{"formula": "β-Si3N4(0001) with 6.0 NH2 and 6.0 NH per nm²", "case": "N atom (in CH5AlN; bonded to 2 H and Al; accepting 3 H bonds from N) of the adsorbed product of the step N-AlMe2* + NH3 → N-AlMe(NH2)* + CH4 (earlier: AlMe3 monomer binds at N-H and loses Me as CH4), coverage 0.67 per nm²", "xc": "PBEsol ΔSCF on r2SCAN+rVV10 geometries", "remark": "not checked against measurements; the product may have lower forms", "core-level N 1s binding-energy shift (relative to N bonded to 3 H in gaseous NH3) [eV]": -3.71}
{"formula": "c-In2O3", "case": "In vacancy, charge-state-specific ground-state geometry", "xc": "HSE06", "remark": "not checked against measurements", "change in formation energy at a hydrostatic volume change of -1.5% (charge -3, Fermi level at the valence band top) [meV]": 154, "change in formation energy at a hydrostatic volume change of +1.5% (charge -3, Fermi level at the valence band top) [meV]": -169, "change in formation energy at -2% biaxial strain in the (001) plane in the most favourable orientation (charge -3, Fermi level at the valence band top) [meV]": 40, "change in formation energy at +2% biaxial strain in the (001) plane in the most favourable orientation (charge -3, Fermi level at the valence band top) [meV]": -381, "change in formation energy at -1% strain under uniaxial stress along [110] in the most favourable orientation (charge -3, Fermi level at the valence band top) [meV]": -13, "change in formation energy at +1% strain under uniaxial stress along [110] in the most favourable orientation (charge -3, Fermi level at the valence band top) [meV]": -80}
{"formula": "4H-SiC", "sg": "P63mc", "case": "V on C's site, 4H polytype, quasi-cubic (k) C site, charge +3, V relaxed off the site, like an interstitial beside a vacancy", "xc": "r2SCAN", "displacement of V from the lattice site [Å]": 1.55}
{"formula": "bare W(110)", "case": "H2 adsorbed on a full inhibitor layer of benzaldehyde (bound by benzaldehyde → C7H5O* + ½ H2; 2.0 per nm²), 1.48 nm² cell", "xc": "optB88-vdW//r2SCAN+rVV10", "remark": "r2SCAN+rVV10 missed its lab check on layers' densities and losses", "molecular adsorption energy (negative if bound) [eV]": 0.00}
{"formula": "the gas-phase dissociation HfCpBr2 → HfCpBr + Br", "xc": "PBE0-D3(BJ)//ωB97X-D3(BJ)", "remark": "not checked against measurements; a ground state's spin is unsure", "bond dissociation energy at 0 K [eV]": 4.61}
{"formula": "a-SiO2 with an OH site density of 4.1 sites/nm²", "case": "(1-ethyl-1,4-cyclohexadiene)(ethylbenzene)ruthenium adsorbed on a full inhibitor layer of acetic acid (bound by AcOH + OH* → C2H3O2* + H2O; 3.4 per nm²), 1.45 nm² slab cell, gas phase at 10 Pa", "xc": "transition-state theory on optB88-vdW//r2SCAN+rVV10", "remark": "not checked against measurements; one patch of a glass that a learned potential made; the slab has a lower form; with estimated vibrations", "log10 of the equilibrium fractional coverage by the intact molecule, ignoring reactions (250 °C)": -5.7}
{"formula": "SiOC(CF3)(CHC(CF3)(O)) on the (211) surface of rhodium", "xc": "rev-vdW-DF2", "remark": "this method missed its lab check", "formation energy (against H2O(g), CH4(g), SiH4(g), HF(g) and H2(g)) [eV]": 5.22}
{"formula": "fluorinated silica glass (SiOF) at 7 at.% F (simulated as Si36F8O68)", "case": "reaction Si-F + HF → Si-F + HF of one molecule with one Si-F bond, at one 1.59 Å Si–F bond selected for a low product energy, attacked Si coordinated by 1 F and 3 O, leaving F by 1 Si", "xc": "rev-vdW-DF2 on r2SCAN+rVV10 geometries", "remark": "not checked against measurements; the glass is a bond-switching model", "energy of the molecule beside the bond before it reacts (relative to the free gas and the empty glass) [eV]": -0.33}
{"formula": "GaN (wurtzite), Sc content 33.3% of cation sites", "case": "film orientation (0001), +3% biaxial strain, Ga32Sc16N48 simulation cell, one quasi-random structure", "xc": "r2SCAN", "remark": "not checked against measurements", "static permittivity perpendicular to c (at fixed strain)": 11.55, "static permittivity along c (at fixed strain)": 15.78}
{"formula": "the reaction 7 Al3Ti(s) + Ti(N(CH3)2)4(g) → 4 AlN(s) + 8 TiC(s) + 17 Al(s) + 12 H2(g)", "xc": "RPBE//rev-vdW-DF2", "remark": "this method missed its lab check, putting depositions too far uphill", "electronic reaction energy [eV]": -5.78, "reaction free energy with each gas at 1 bar (200 °C) [eV]": -14.21, "reaction free energy with each gas at 1 bar (300 °C) [eV]": -15.40, "reaction free energy with each gas at 1 bar (400 °C) [eV]": -16.62}
{"formula": "diamond cubic Si", "case": "substitutional Ta impurity, charge -1, spin 1, about Td symmetry, nucleus: Si with 3 Si at 2.34 Å and 1 Ta at 2.49 Å, 2.49 Å from the atom with the most spin, mean of 4 alike", "xc": "HSE06", "remark": "the isotropic part lacks core polarization", "isotropic ²⁹Si hyperfine coupling a [MHz]": 28.5, "axial ²⁹Si hyperfine coupling b (A∥ = a + 2b) [MHz]": 0.59}
{"formula": "the gas-phase dissociative electron attachment e⁻ + AlH2(NHtBu) → AlH(NHtBu)⁻ + H", "xc": "CCSD(T)//ωB97X-D3(BJ)", "remark": "not checked against measurements", "thermochemical threshold energy at 0 K [eV]": 2.55}
{"formula": "HfO2(-111) (monoclinic, clean surface)", "case": "F atom (bonded to Hf of the surface; F-surface Hf 1.96 Å) of reacted NF3 (split into NO (with O from the slab, with no bond to the surface) and 3 × F (on Hf)), adsorbed at an areal density of 0.76/nm²", "xc": "r2SCAN ΔSCF on r2SCAN+rVV10 geometries", "remark": "its lab check passed, but had no case like this; other products may be lower", "core-level F 1s binding energy (from the vacuum level of the adsorbate-free surface, calibrated to one measured line) [eV]": 689.23}
{"formula": "the reaction AlH2(N(CH3)2)* → AlH2* + N(CH3)2* on Al/Sc-terminated Al3Sc(111)", "xc": "RPBE//rev-vdW-DF2", "remark": "this method puts whole depositions too far uphill", "reaction energy (each species adsorbed separately) [eV]": 0.31}
{"formula": "Al(N(CH3)2)3 adsorbed on Al-terminated γ-TiAl(110)", "xc": "rev-vdW-DF2", "zero-point energy change on adsorption [eV]": 0.05, "net Bader charge on the adsorbate [e]": -0.95, "work function change on adsorption (one adsorbate per 1.83 nm²) [eV]": -0.44, "highest harmonic wavenumber of the adsorbate [cm-1]": 3008}
{"formula": "slab model of the tetragonal Hf0.5Zr0.5O2 (001) surface (P42/nmc, free-standing, 6 cation layers)", "case": "indexed with a = 3.6 Å, b = 3.6 Å, c = 5.2 Å, alternating Hf/Zr layers, coverage of 2 NH3 per 26 Å² surface cell on each side", "xc": "PBEsol on r2SCAN+rVV10 geometries", "remark": "not checked against measurements", "energy of the crystal that it was cut from relative to the bulk monoclinic (P21/c) phase [meV per cation]": 106.7}
{"formula": "free pair of neutral nitrogen and xenon atoms", "case": "lowest-energy electronic solution found, vs. two non-interacting atoms", "xc": "scalar-relativistic LDA", "remark": "not checked against measurements", "interaction energy (3 Å apart) [eV]": -0.085, "interaction energy (3.25 Å apart) [eV]": -0.081}
{"formula": "the gas-phase ion-pair formation e⁻ + ReO3Me → ReO2Me⁺ + O⁻ + e⁻", "xc": "B2GP-PLYP-D3(BJ)//ωB97X-D3(BJ)", "remark": "not checked against measurements", "thermochemical threshold energy at 0 K [eV]": 14.14}
{"formula": "amorphous indium zinc oxide with an atomic In:Zn ratio of 1:5", "case": "O atom (bonded to 2 In and 1 Zn; 3.70 Å from the defect) at interstitial H (charge +1; as a hydroxyl; nearest metals Zn at 2.4 Å, Zn at 2.4 Å, Zn at 2.6 Å, Zn at 2.7 Å and Zn at 2.7 Å)", "xc": "r2SCAN", "remark": "such values missed their lab check; a learned potential made the glass", "quadrupole coupling C_Q of ¹⁷O [MHz]": -4.84, "field-gradient asymmetry η": 0.77}
{"formula": "reduced-density amorphous InGaZnO4 (ρ = 5.53 g cm⁻³)", "case": "O atom (bonded to 1 In, 1 Ga and 2 Zn; 3.24 Å from the defect) at interstitial H (charge -1; as H on metal; nearest metals Ga at 1.6 Å, Zn at 2.0 Å, Ga at 2.6 Å, Zn at 3.1 Å and In at 3.2 Å)", "xc": "HSE06 on r2SCAN geometries", "remark": "such values missed their lab check; a learned potential made the glass; usually not the lowest form at this charge", "quadrupole coupling C_Q of ¹⁷O [MHz]": 1.96}
{"formula": "clean C54-TiSi2(001) surface", "case": "reaction [C2H5O]* + HfCl4 → Cl* + [C2H5O]HfCl3 at a full inhibitor layer of ethanol (bound by EtOH → C2H5O* + H*; 5.1 per nm²), A = 1.57 nm² per cell", "xc": "rev-vdW-DF2//r2SCAN+rVV10", "remark": "not checked against measurements; the slab has a lower form", "transition-state energy (relative to the separated reactants) [eV]": 0.54, "activation barrier (from the adsorbed state) [eV]": 0.85, "reaction energy (from the separated reactants to the adsorbed products) [eV]": 0.51, "reaction energy (from the separated reactants to the separated products) [eV]": 0.16}
{"formula": "step CH3OH* + Cl* → CH3O* + HCl* on Ir(111) with a preadsorbed Cl coverage of 7.8 nm⁻²", "case": "in-plane cell area 1.03 nm²", "xc": "rev-vdW-DF2", "remark": "the barrier may be too high, as the path starts above the reactants' lowest state; the layer rearranges into a higher form than its reference, and a lower one may exist; the search may have missed a lower arrangement of the layer", "O-H distance in the transition state (breaking bond) [Å]": 1.29, "H-Cl distance in the transition state (forming bond) [Å]": 1.51, "magnitude of the transition state's imaginary frequency (rigid slab) [cm-1]": 639, "net Bader charge on the adsorbate in the transition state [e]": -0.41, "zero-point correction to the forward barrier [eV]": -0.16}
{"formula": "Br-covered Al(110) at a coverage of 17.8 Br atoms/nm², starting from the clean surface", "case": "surface area of 0.90 nm² per cell", "xc": "r2SCAN+rVV10", "remark": "a rebuilt layer, which a real surface needn't reach", "mean Bader charge before the modification (lifted surface Al bonded to 5 Br of the added atoms) [e]": -0.07, "mean Bader charge after the modification (lifted surface Al bonded to 5 Br of the added atoms) [e]": 2.35}
{"formula": "self-trapped holes (a peroxide at charge +2) in amorphous In-Ga-Zn oxide (In:Ga:Zn = 1:3:6)", "case": "on atoms within a few Å of an O site at the top of the valence band, originally bonded to Ga at 1.86 Å, Zn at 1.92 Å, In at 2.11 Å", "xc": "HISS", "remark": "a learned potential made the glass; not checked against measurements, and a related check on crystals missed; a single hole may be bound too weakly; one site in one model; a lower form of another sort isn't counted", "transition level below conduction band (+2/+1) [eV]": 2.57, "transition level below conduction band (+1/0) [eV]": 2.88, "transition level above valence band (+2/+1) [eV]": 0.98, "transition level above valence band (+1/0) [eV]": 0.67}
{"formula": "RuAl", "sg": "Pm-3m, #221", "case": "free-standing 1.9 nm thick (110) film, slab of 9 atomic layers, ordered F adlayer (7.9 atoms/nm²) on the top surface, 300 K, transport along [1-10]", "xc": "RPBE on rescaled r2SCAN geometries", "remark": "not checked against measurements; for the clean film: functionals differ widely on its moments", "ratio to the clean film's ballistic conductance (along the same crystal direction)": 0.884}
{"formula": "gas-phase reaction ZnCp2 → ZnCp + Cp", "xc": "PBE0-D3(BJ)", "shortest Zn-C distance to the leaving ligand in the reactant [Å]": 1.977, "longest Zn-C distance to the leaving ligand in the reactant [Å]": 3.293, "total Wiberg-Mayer bond order to the leaving ligand": 0.68, "relaxed force constant of the bond that breaks [N/m]": 182, "Bader charge on the leaving ligand in the reactant [e]": -0.45, "electronic dissociation energy to unrelaxed fragments [kJ/mol]": 287}
{"formula": "non-crystalline In–Ga–Zn oxide with [In]:[Ga]:[Zn] = 1:4:1", "case": "In atom (bonded to 5 O; to 6 O without the defect; 3.35 Å from the defect) at interstitial H (charge +1; as a hydroxyl; nearest metals Ga at 2.5 Å, Zn at 2.5 Å, In at 3.0 Å, Ga at 3.4 Å and In at 3.4 Å)", "xc": "r2SCAN", "remark": "not checked against measurements; a learned potential made the glass; without the cell's charged background, about 0.2 eV higher per unit of positive charge; with the core hole its sign may differ", "initial-state In 1s binding-energy shift (relative to its element's mean in the defect-free film) [eV]": 0.27, "initial-state In 1s binding-energy shift (relative to the same atom without the defect) [eV]": 0.32}
{"formula": "zinc-blende AlP", "sg": "F-43m", "case": "Cr on Al's site", "xc": "r2SCAN with HSE06 band edges", "remark": "this method missed its lab check on levels", "zero phonon line (electron capture at charge +1) [eV]": 1.43, "relaxation energy (electron capture at charge +1) [eV]": 0.28, "mean phonon energy (electron capture at charge +1) [meV]": 41, "lower bound on the Huang Rhys factor (electron capture at charge +1)": 6.7, "classical barrier to nonradiative capture (electron capture at charge +1) [eV]": 1.20, "emission width at 300 K (electron capture at charge +1) [eV]": 0.31}
{"formula": "thermal ALD of Mo on Mo(110) from Mo(PhEt)2, then O3", "case": "doses: 10 Pa for 2 s then 100 Pa for 10 s, with 5 s purges, PhEt: ethylbenzene", "xc": "a mean-field microkinetic model on RPBE//rev-vdW-DF2 (worse than guessing on published processes)", "remark": "this model missed its lab check; the model has no sink for the precursor's carbon, so any that stays limits growth; saturation is unsure, as dense layers rebuild the surface; no growth of Mo, with solid Mo4O11 favoured; that may be false, as this functional puts deposition too far uphill", "net Mo growth per cycle (100 °C) [atoms/nm²]": 0.00, "net Mo growth per cycle (200 °C) [atoms/nm²]": 0.00, "net Mo growth per cycle (300 °C) [atoms/nm²]": 0.00, "net Mo growth per cycle (400 °C) [atoms/nm²]": 0.00}
{"formula": "distorted form of the adsorbate-free c-TaN(100) surface", "case": "O atom (in OH; bonded to H, and to Ta of the surface; donating an H bond to O; one of 2 alike) of reacted H2O2 (split into 2 × OH (on Ta)), adsorbed at an areal density of 0.65/nm²", "xc": "RPBE ΔSCF on r2SCAN+rVV10 geometries", "remark": "not checked against measurements; the thin slab distorts; the surface is metastable, as it has a lower form; the slab is probably too thin, so it may be 0.4 eV off; other products may be lower", "core-level O 1s binding-energy shift (relative to O bonded to H and O in gaseous H2O2, after adding the adsorbate-free surface's work function) [eV]": -6.71}
{"formula": "amorphous indium gallium oxide with an atomic In:Ga ratio of 3:1", "case": "O vacancy holding one H (charge 0; as H on metal; the missing O was bonded to 2 In and 2 Ga; nearest metals Ga at 2.0 Å, In at 2.3 Å, Ga at 2.4 Å, In at 2.4 Å and Ga at 3.4 Å)", "xc": "HSE06 on r2SCAN geometries", "remark": "not checked against measurements; a learned potential made the glass; it may ionize in a larger cell; this form is never the stable one in HSE06", "standard deviation of the whole ESR pattern from In, Ga and H hyperfine splittings [mT]": 432.8, "standard deviation of the whole ESR pattern from In, Ga and H hyperfine splittings (without the nucleus that adds most) [mT]": 142.5, "participation ratio of the spin (as a share of a cell of about 180 atoms)": 0.033}
{"formula": "asymmetric (-3 -4 1)/(1 2 -1) interface between FeB-type TiSi grains misoriented by 88°", "xc": "r2SCAN", "radius of the largest interstitial hole, to the nearest nucleus [Å]": 2.20}